DFT results

SiO2/Si(110), Si dangling bond (backed by three Si, a centre of the Pb family) near the interface, 0.9 Å into the Si from interface 1, total charge 0, reaction: Si• + H2S → Si-SH + H by HISS (remark: one path at one site in one model; the bonds that change differ from those named; the released atom ends up bonded, not free; the products have a lower arrangement; not checked against measurements) => energy of the reaction-path end point relative to the neutral dangling bond and H2S at infinite separation 0.62 eV